Computed values

formula & system & functional & remark & net unpaired spin inside the atomic Voronoi polyhedron [electrons] \\
\hline
silicon-I & substitutional antimony paired with interstitial nitrogen, charge +1, spin 1/2, about Cs symmetry, nucleus: Si with 4 Si at 2.33 to 2.36 Å, 3.72 Å from the atom with the most spin, mean of 2 alike & PBEsol on HSE06 geometries & sensitive to the k-mesh & 0.029 \\